DFT-PBEsol gives the PbSnSSe(010) surface in Cm (6.3-Å-thick slab) an electron affinity χ of 4.09 eV.
HSE06+D3(BJ) predicts that a sheet of VOF3 in P21/c (1 layer) has an electron affinity χ of 5.78 eV.
DFT-r2SCAN gives the Cs<sub>3</sub>Cl<sub>2</sub>Br(10-10) surface in P-3m1 (8.6-Å-thick slab) an electron affinity χ of 1.20 eV.
DFT-HSE06 gives the Cs<sub>2</sub>Po<sub>5</sub>(001) surface in C2/m (15.9-Å-thick slab) an electron affinity χ of 3.03 eV.
DFT (LDA) predicts that an isolated sheet of AsP in P3m1 (N = 4 layers) (remark: doubtful: the smearing may have much effect on the result) has an electron affinity χ of 5.21 eV.
DFT-PBEsol predicts that the Sr<sub>2</sub>NbN<sub>3</sub>(001) surface in C2/c (12.5-Å-thick slab) has an electron affinity χ of 2.19 eV.
DFT-r2SCAN gives the (110) surface of LiCaCoH6 in F-43m (7.1 Å film) an electron affinity χ of 2.78 eV.
DFT-r2SCAN predicts that the ordered In<sub>0.2</sub>Al<sub>0.8</sub>As<sub>0.8</sub>Sb<sub>0.2</sub>(11-20) surface in R3m (4.1-Å-thick slab) has an electron affinity χ of 3.59 eV.
DFT-r2SCAN gives the point defect S<sub>Se</sub> (3-fold site) in a sheet of diarsenic triselenide (As<sub>2</sub>Se<sub>3</sub>) (1 of 27 replaced) an electron affinity χ of 4.57 eV.
r2SCAN+SOC predicts that the ordered Si<sub>0.5</sub>Ge<sub>0.5</sub>(001) surface in Fmmm (14.6 Å slab, dangling bonds saturated with H) has an electron affinity χ of 3.70 eV.
TM predicts that the In<sub>2</sub>S<sub>2</sub>Se(001) surface in C2/c (8.9-Å-thick slab) has an electron affinity χ of 4.52 eV.
BEEF-vdW predicts that the (110) surface of FeBi2F8 in C2/m (11.5 Å film) has an electron affinity χ of 4.19 eV.